Simulation summary

According to r²SCAN, AlO(OH) in Pmn21 has a mean phonon frequency (Al) of 422 cm-1, a mean phonon frequency (O) of 531 cm-1 and a mean phonon frequency (H) of 1686 cm-1.
At the r²SCAN+rVV10 level, Bi2In2Te5 in P-3m1 shows a mean phonon frequency (Bi) of 64 cm-1, a mean phonon frequency (In) of 89 cm-1 and a mean phonon frequency (Te) of 87 cm-1.
According to r²SCAN+rVV10, AgAlTe2 in Pmn21 has a mean phonon frequency (Ag) of 80 cm-1, a mean phonon frequency (Al) of 266 cm-1 and a mean phonon frequency (Te) of 106 cm-1.
According to r²SCAN+rVV10, YBiTe3 in P2_1/m has a mean phonon frequency (Y) of 128 cm-1, a mean phonon frequency (Bi) of 71 cm-1 and a mean phonon frequency (Te) of 94 cm-1.
At the r²SCAN level, RaZnAsF in P4/nmm shows a mean phonon frequency (Ra) of 75 cm-1, a mean phonon frequency (Zn) of 121 cm-1, a mean phonon frequency (As) of 139 cm-1 and a mean phonon frequency (F) of 220 cm-1.
According to r²SCAN, Cr2VSe4 in C2/m has a mean phonon frequency (Cr) of 216 cm-1, a mean phonon frequency (V) of 191 cm-1 and a mean phonon frequency (Se) of 161 cm-1.
According to r²SCAN, Li14P2O3N6 in P-3 has a mean phonon frequency (Li) of 447 cm-1, a mean phonon frequency (P) of 553 cm-1, a mean phonon frequency (O) of 396 cm-1 and a mean phonon frequency (N) of 567 cm-1.
According to r²SCAN, SbOF3 in P2_12_12_1 has a mean phonon frequency (Sb) of 239 cm-1, a mean phonon frequency (O) of 476 cm-1 and a mean phonon frequency (F) of 318 cm-1.
At the r²SCAN level, CuGaCr4Se8 in F-43m shows a mean phonon frequency of 179 cm-1, a Debye temperature of the mean phonon frequency of 343 K, a widest phonon gap of 10 cm-1, a zero point energy of 33.2 meV/atom and an isochoric specific heat at 298 K of 0.335 J/(g K).
At the r²SCAN level, Be2Ge2As3P in C2 shows a mean phonon frequency (Be) of 493 cm-1, a mean phonon frequency (Ge) of 201 cm-1, a mean phonon frequency (As) of 186 cm-1 and a mean phonon frequency (P) of 309 cm-1.
At the r²SCAN level, Mg2HgS3 in Fdd2 shows a mean phonon frequency (Mg) of 258 cm-1, a mean phonon frequency (Hg) of 57 cm-1 and a mean phonon frequency (S) of 238 cm-1.
At the r²SCAN level, KO3 in I4/mcm shows a mean phonon frequency (K) of 120 cm-1 and a mean phonon frequency (O) of 376 cm-1.
At the r²SCAN level, CuCrSe2 in R3m shows a mean phonon frequency (Cu) of 117 cm-1, a mean phonon frequency (Cr) of 211 cm-1 and a mean phonon frequency (Se) of 159 cm-1.
According to r²SCAN, Ba2Pd(AsO4)2 in C2/m has a mean phonon frequency (Ba) of 97 cm-1, a mean phonon frequency (Pd) of 191 cm-1, a mean phonon frequency (As) of 324 cm-1 and a mean phonon frequency (O) of 441 cm-1.
According to r²SCAN, InGeNbO6 in P4_2nm has a mean phonon frequency (In) of 175 cm-1, a mean phonon frequency (Ge) of 266 cm-1, a mean phonon frequency (Nb) of 250 cm-1 and a mean phonon frequency (O) of 463 cm-1.
At the r²SCAN level, ordered Ag2Te0.5Se2.5 in I4/m shows a mean phonon frequency (Ag) of 87 cm-1, a mean phonon frequency (Te) of 114 cm-1 and a mean phonon frequency (Se) of 104 cm-1.